Computed values

gaseous InCl(OiPr), name: chloro(isopropoxo)indium / binary-encounter-Bethe (BEB) theory on G0W0 levels//ωB97X-D3(BJ) (remark: not checked against measurements) / total ionisation cross section σ_ion for 70 eV electrons 18.3 Å² / total ionisation cross section σ_ion for 100 eV electrons 17.9 Å² / total ionisation cross section σ_ion for 200 eV electrons 14.4 Å² / total ionisation cross section σ_ion for 500 eV electrons 8.66 Å² / total ionisation cross section σ_ion for 1000 eV electrons 5.31 Å²
gaseous Ge(allyl)2, name: bis(allyl)germanium / binary-encounter-Bethe (BEB) theory on G0W0 levels//ωB97X-D3(BJ) (remark: not checked against measurements) / total ionisation cross section σ_ion for 70 eV electrons 20.6 Å² / total ionisation cross section σ_ion for 100 eV electrons 19.6 Å² / total ionisation cross section σ_ion for 200 eV electrons 15.0 Å² / total ionisation cross section σ_ion for 500 eV electrons 8.58 Å² / total ionisation cross section σ_ion for 1000 eV electrons 5.15 Å²
gaseous BMe3(SMe2), name: (dimethyl sulfide)trimethylboron / binary-encounter-Bethe (BEB) theory on G0W0 levels//ωB97X-D3(BJ) (remark: not checked against measurements) / total ionisation cross section σ_ion for 70 eV electrons 22.8 Å² / total ionisation cross section σ_ion for 100 eV electrons 21.8 Å² / total ionisation cross section σ_ion for 200 eV electrons 16.8 Å² / total ionisation cross section σ_ion for 500 eV electrons 9.64 Å² / total ionisation cross section σ_ion for 1000 eV electrons 5.78 Å²
gaseous SiBrI3, name: bromotriiodosilane / binary-encounter-Bethe (BEB) theory on G0W0 levels//ωB97X-D3(BJ) (remark: not checked against measurements) / total ionisation cross section σ_ion for 70 eV electrons 23.2 Å² / total ionisation cross section σ_ion for 100 eV electrons 21.1 Å² / total ionisation cross section σ_ion for 200 eV electrons 15.3 Å² / total ionisation cross section σ_ion for 500 eV electrons 8.32 Å² / total ionisation cross section σ_ion for 1000 eV electrons 4.89 Å²
gaseous LaCp2H, name: bis(cyclopentadienyl)hydridolanthanum / binary-encounter-Bethe (BEB) theory on Hartree-Fock orbitals with an ωB97M-V threshold (remark: not checked against measurements) / total ionisation cross section σ_ion for 70 eV electrons 27.7 Å² / total ionisation cross section σ_ion for 100 eV electrons 26.7 Å² / total ionisation cross section σ_ion for 200 eV electrons 20.8 Å² / total ionisation cross section σ_ion for 500 eV electrons 12.1 Å² / total ionisation cross section σ_ion for 1000 eV electrons 7.27 Å²
gaseous MoCl2(CO)2, name: dicarbonyldichloromolybdenum / binary-encounter-Bethe (BEB) theory on G0W0 levels//ωB97X-D3(BJ) (remark: not checked against measurements) / total ionisation cross section σ_ion for 70 eV electrons 17.9 Å² / total ionisation cross section σ_ion for 100 eV electrons 17.5 Å² / total ionisation cross section σ_ion for 200 eV electrons 14.1 Å² / total ionisation cross section σ_ion for 500 eV electrons 8.41 Å² / total ionisation cross section σ_ion for 1000 eV electrons 5.13 Å²
gaseous SbCl3(py), name: trichloro(pyridine)antimony / binary-encounter-Bethe (BEB) theory on G0W0 levels//ωB97X-D3(BJ) (remark: not checked against measurements) / total ionisation cross section σ_ion for 70 eV electrons 28.4 Å² / total ionisation cross section σ_ion for 100 eV electrons 27.1 Å² / total ionisation cross section σ_ion for 200 eV electrons 20.9 Å² / total ionisation cross section σ_ion for 500 eV electrons 12.0 Å² / total ionisation cross section σ_ion for 1000 eV electrons 7.21 Å²
gaseous RuI2(CO), name: carbonyldiiodoruthenium / binary-encounter-Bethe (BEB) theory on G0W0 levels//ωB97X-D3(BJ) (remark: not checked against measurements) / total ionisation cross section σ_ion for 70 eV electrons 19.4 Å² / total ionisation cross section σ_ion for 100 eV electrons 18.3 Å² / total ionisation cross section σ_ion for 200 eV electrons 14.1 Å² / total ionisation cross section σ_ion for 500 eV electrons 8.10 Å² / total ionisation cross section σ_ion for 1000 eV electrons 4.88 Å²
gaseous SiCl2(NCMe), name: (acetonitrile)dichlorosilicon / binary-encounter-Bethe (BEB) theory on G0W0 levels//ωB97X-D3(BJ) (remark: not checked against measurements) / total ionisation cross section σ_ion for 70 eV electrons 17.6 Å² / total ionisation cross section σ_ion for 100 eV electrons 16.7 Å² / total ionisation cross section σ_ion for 200 eV electrons 12.8 Å² / total ionisation cross section σ_ion for 500 eV electrons 7.29 Å² / total ionisation cross section σ_ion for 1000 eV electrons 4.37 Å²
gaseous Mg(OH)(OtBu), name: (tert-butoxo)(hydroxo)magnesium / binary-encounter-Bethe (BEB) theory on G0W0 levels//ωB97X-D3(BJ) (remark: not checked against measurements) / total ionisation cross section σ_ion for 70 eV electrons 18.5 Å² / total ionisation cross section σ_ion for 100 eV electrons 18.1 Å² / total ionisation cross section σ_ion for 200 eV electrons 14.4 Å² / total ionisation cross section σ_ion for 500 eV electrons 8.51 Å² / total ionisation cross section σ_ion for 1000 eV electrons 5.17 Å²
gaseous SbCl2(NEt2), name: dichloro(diethylamido)antimony / binary-encounter-Bethe (BEB) theory on Hartree-Fock orbitals with an ωB97M-V threshold (remark: not checked against measurements) / total ionisation cross section σ_ion for 70 eV electrons 22.7 Å² / total ionisation cross section σ_ion for 100 eV electrons 22.0 Å² / total ionisation cross section σ_ion for 200 eV electrons 17.1 Å² / total ionisation cross section σ_ion for 500 eV electrons 9.90 Å² / total ionisation cross section σ_ion for 1000 eV electrons 5.96 Å²
gaseous AlCl2(OPh), name: dichloro(phenoxo)aluminium / binary-encounter-Bethe (BEB) theory on G0W0 levels//ωB97X-D3(BJ) (remark: not checked against measurements) / total ionisation cross section σ_ion for 70 eV electrons 24.2 Å² / total ionisation cross section σ_ion for 100 eV electrons 23.5 Å² / total ionisation cross section σ_ion for 200 eV electrons 18.5 Å² / total ionisation cross section σ_ion for 500 eV electrons 10.8 Å² / total ionisation cross section σ_ion for 1000 eV electrons 6.50 Å²